CsRbLa2O4 (P-6m2) was studied in r2SCAN+D3(BJ) (remark: without LO-TO splitting), where its highest zone-center phonon equals 439 cm-1. CaCuAl intermetallic (I4/mmm) was studied in GGA-PBEsol, where its formation energy equals -0.23 eV/atom. ScCuHfS4 (Imma) was studied in r²SCAN, where its lattice constant a equals 7.341 Å, its lattice constant b equals 7.343 Å, its lattice constant c equals 10.40 Å, its density equals 4.919 g/cm³ and its mean distance to the nearest neighbour equals 2.377 Å. Ba2Co2OSe2F2 (I4/mmm) was studied in SevenNet-l3i5 (machine-learned potential), where its shear modulus (Hill average) equals 24.83 GPa, its Young's modulus (Hill average) equals 66.65 GPa, its elastic constant C11 equals 131.6 GPa, its elastic constant C12 equals 65.69 GPa, its elastic constant C13 equals 44.09 GPa and its elastic constant C33 equals 85.63 GPa. Within GGA-PBEsol, Ta2Ru2NiCo3 intermetallic (C2/m) is found to have a theoretical band gap of 0.00 eV. La5YMo2O12 (lanthanum yttrium molybdenum oxide) (P1) was studied in r²SCAN (remark: not the ground state), where its formation energy equals -3.21 eV/atom. Within HSE, CuHg2GaTe2S2 (C2) is found to have a volume of 26.5 Å³/atom. IrCo7 (Fm-3m) (on the lattice of IrRh7) was studied in HSE (remark: without LO-TO splitting), where its highest zone-center phonon equals 251 cm-1. Within HSE, Rh2In2Sn intermetallic (P-3m1) (-3% biaxial strain in the (0001) plane) is found to have a density of states within about 0.2 eV of the Fermi level of 0.306 states/eV per atom and a mean in-plane stress, positive in tension of -7.373 GPa. TiNiIn intermetallic (P-62m) was studied in GGA-PBEsol, where its theoretical band gap equals 0.00 eV. Within HSE, AuHg2BSe2S2 (Pmn21) (remark: doubtful) is found to have a hole mass (harmonic mean over directions) of 0.771 m_e. Within GGA-PBEsol, Ti3MoIr2 intermetallic (Cmmm) (+1% biaxial strain in the (001) plane, other dimensions held) (remark: without LO-TO splitting) is found to have a highest zone-center phonon of 284 cm-1. CdPtSn2O6 (Cmmm) (-0.75% uniaxial strain along [001]) was studied in r²SCAN, where its lattice constant a equals 7.504 Å, its lattice constant b equals 10.37 Å, its lattice constant c equals 3.222 Å, its density equals 8.486 g/cm³, its mean distance to the nearest neighbour equals 2.066 Å and its shortest distance from O to its first shell of neighbours equals 2.003 Å. thortveitite-type Sc2Ge2O7 (C2/m) (-0.75% biaxial strain in the (100) plane) was studied in rigid-ion Morse (force field) (remark: without LO-TO splitting), where its highest zone-center phonon equals 1060 cm-1. TiZnBi intermetallic (I4/mmm) was studied in PET-OMat-S (machine-learned potential), where its elastic constant C44 equals 15.92 GPa, its Poisson's ratio (Hill average) equals 0.336, its longitudinal speed of sound in a polycrystal equals 3.253 km/s, its transverse speed of sound in a polycrystal equals 1.616 km/s and its elastic Debye temperature equals 195.4 K. Within EAM (force field), L1₂-ordered AgPt3 (+1.6% biaxial strain in the (001) plane) is found to have a lowest optical phonon at the zone centre (negative if imaginary) of 90.43 cm⁻¹.